* S-bridged dimer HO–Si–S–Si(CH2)–OH (strain ε = +0.5%): DFT-PBE strain and crowding energy 1.41 eV per dimer, ionisation energy 4.77 eV
* H2N–Si(NH)–Si–CH3 dimers at +0.5% strain: DFT-PBE strain and crowding energy 1.12 eV per dimer, ionisation energy 3.08 eV